DFT results

Calculations on a neutral In vacancy in BaInP (space group P4/nmm) (24-atom cell) with GGA-PBEsol (remark: doubtful: the average over energy may be far from the value at the Fermi level itself, and can even change the other way) yield a N(E) within ~0.4 eV of EF of 0.502 states/eV per atom.

With rVV10, we obtain for As_Ag in AgNCO (space group P21/m) (substituted fraction x = 1/8) a substitution energy of 1.6 eV.

Calculations on CuNi2Ru (space group Cm) with GAM yield a N(E) within ~0.4 eV of EF of 1.298 states/eV per atom, a near-EF spin polarization of -32.59 % and a maximum site-projected spin moment of 0.717 μ_B.

With GGA-PBEsol, we obtain for IrMn2Si (space group F-43m) an E_f of -0.4 eV atom⁻¹.

With optB86b-vdW, we obtain for ordered Hf2Sn0.5Ge0.5 (space group P4/mcc) a N(E) within ~0.4 eV of EF of 0.491 states/eV per atom.

Calculations on a neutral Te vacancy (site 2 of 7) in SnGe7SeTe7 (space group P1) (32-atom cell, from the pure elements) with r²SCAN (remark: doubtful: it includes the strain energy of another functional's geometry) yield an E_form of 1.4 eV.

Calculations on Te substituting for I in ZrIBr2 (space group Ama2) (1 in 8) with r2SCAN+D3(BJ) (remark: doubtful: the cells may differ in a second way, such as a distortion that only some of them made, so their differences needn't come from the stated change) yield a substitution energy of 0.4 eV.

Calculations on V_Ti^0 (site 1 of 3) in Cu3CoTi4 (space group I4mm) (32-site supercell) with r²SCAN yield a N(E) within ~0.4 eV of EF of 0.923 states/eV per atom.

Calculations on NiBa2P (space group R3m) with PET-OMat-S (machine-learned potential) (remark: without LO-TO splitting) yield a maximum zone-center phonon frequency (no LO-TO splitting) of 205 cm⁻¹.

Calculations on a (110) film of Ta5Nb4Pt (about 9 Å thick ({110} on the underlying cubic axes), with Zr for the outermost Nb) with GGA-PBEsol yield a N(E) within ~0.2 eV of EF of 1.275 states/eV per atom.

Calculations on Zn6Au2Ir (space group C2/m) with SOGGA yield a N(E) within ~0.4 eV of EF of 0.264 states/eV per atom.

Calculations on Ca_Nb in L12 Rh3Nb (Ca doping level: 12.5%) with r²SCAN yield a N(E) within ~0.4 eV of EF of 0.649 states/eV per atom.

With r²SCAN, we obtain for Br substituting for O (next to 1 Cr) in In2CrTeO8 (space group Cmmm) (1 in 16) an a of 6.829 Å, a unit-cell parameter b of 6.888 Å, a unit-cell parameter c of 6.316 Å, an average distance from the dopant site to its nearest neighbor of 2.322 Å and a relative change in volume per atom of 5.498 %.

Calculations on Cl_Te (4-fold site) in AgPt4Te8 (space group I-4m2) (substituted fraction x = 1/16) with r²SCAN yield a N(E) within ~0.4 eV of EF of 0.357 states/eV per atom.

Calculations on a (110)-oriented ZnCuAuRh surface (space group F-43m) (4.3 Å slab) with r2SCAN+D3(BJ)+SOC yield a N(E) within ~0.2 eV of EF of 0.510 states/eV per atom.

Calculations on In_Mn in L21 Co2MnGe (substituted fraction x = 1/8) with r²SCAN yield a N(E) within ~0.4 eV of EF of 0.414 states/eV per atom, a near-EF spin polarization of 41.19 %, a total spin magnetic moment of the cell of 36.41 μ_B and a maximum site-projected spin moment of 3.333 μ_B.

Calculations on ordered AlP0.6As0.4 (space group C2) with GGA-PBEsol yield a bulk modulus B of 81 GPa.

With MS-PBEl, we obtain for Ta3Nb2Au (space group Cmmm) (remark: doubtful: it includes the strain energy of another functional's geometry) a mixing energy relative to Nb5Au and Ta5Au in the Cmmm structure of -14.98 meV/atom.

With r²SCAN, we obtain for Cd_Ga in GaZn2NO2 (space group Cmc21) (substituted fraction x = 1/6) an a of 9.726 Å, a unit-cell parameter b of 5.622 Å, a unit-cell parameter c of 5.243 Å, an average nearest-neighbor distance at the 4-coordinate dopant site of 2.163 Å and a relative change in volume per atom of 2.078 %.

Calculations on a (10-10)-oriented Al3Pd2Sc3Si surface (space group P-62m) (6.1 Å slab) with r²SCAN (remark: doubtful) yield a N(E) within ~0.2 eV of EF of 0.740 states/eV per atom.

With HSE, we obtain for a (11-20)-oriented SnCsSbBr6 surface (space group P312) (11.2 Å slab) an E_vac − E_CBM of 3.8 eV.

With LDA, we obtain for Zn substituting for In in SrIn2P2 (space group R-3m) (1 in 14) (remark: doubtful: it includes the strain energy of another functional's geometry) a substitution energy of 0.5 eV.

Calculations on a (10-10)-oriented InZnNi4Hf2 surface (space group P-3m1) (10.8 Å slab) with r²SCAN yield an average nearest-neighbor distance of 2.446 Å, an extent of the slab's atomic coordinates along the surface normal of 9.452 Å and a shortest interatomic distance of 2.294 Å.

Calculations on GaTi2C (space group R-3m) with MS1 (remark: doubtful: it includes the strain energy of another functional's geometry) yield an E_f of -0.8 eV atom⁻¹.